Calculated properties

r2SCAN gives a Ta atom occupying a La lattice site (Ta_La) in cubic La₂O₃ (space group Ia-3) (on the 24d site with 6 O neighbours at a mean 2.45 Å) (remark: this charge state isn't settled) a shortest Ta–O separation, defect charge +1 of 1.96 Å, a displacement of Ta from the lattice site in charge state +1 of 0.04 Å, a shortest Ta–O separation, defect charge 0 of 1.93 Å and a displacement of Ta from the lattice site in charge state 0 of 0.76 Å.